According to HSE06 hybrid DFT, Sc3Hf2NbN6(010) surface (C2/m, no. 12) (9.4 Å thick layer) has a calculated E_gap of 0.00 eV.
At the HSE06 hybrid DFT level, the (001) surface of Ti8Nb (I4/mmm) (6.0 Å film) shows a density of states within about 0.2 eV of the Fermi energy of 1.198 states/eV per atom.
At the HSE06 hybrid DFT level, Sc4WRu5(110) surface (P4/mmm, no. 123) (8.9 Å thick layer) shows an E_vac − EF of 4.12 eV.
According to GGA-PBEsol, In3Ga2PAs4(010) surface (Cm, no. 8) (8.3 Å thick layer) has a calculated min. direct gap of 1.085 eV.
Measurements on MnGaGe (P4/nmm) find an ordered moment of 1.66 μB (Cu2Sb type, for Mn, M(I) site). According to GGA-PBEsol, MnGaGe (P4/nmm, no. 129) has a density of states within about 0.4 eV of the Fermi energy of 0.590 states/eV per atom, a spin polarization near the Fermi level of -39.13 % and a largest local spin magnetic moment μ_spin of 1.787 Bohr magnetons.
According to HSE06 hybrid DFT, an Al substitutional on Ga in CdGaSbTe (R3m, no. 160) (1/7 substitution) (remark: doubtful: it includes the strain energy of another functional's geometry) has a substitutional energy of -0.15 eV.
At the mBEEF level, ZrAu3(100) surface (Pmmn, no. 59) (12.0 Å thick layer) shows a calculated E_gap of 0.00 eV.
At the TM level, a neutral Rh-on-Hf antisite in HfRuRhIn (F-43m, no. 216) (32-atom simulation cell, with respect to the elemental phases) (remark: doubtful: it includes the strain energy of another functional's geometry) shows a formation enthalpy of 3.10 eV.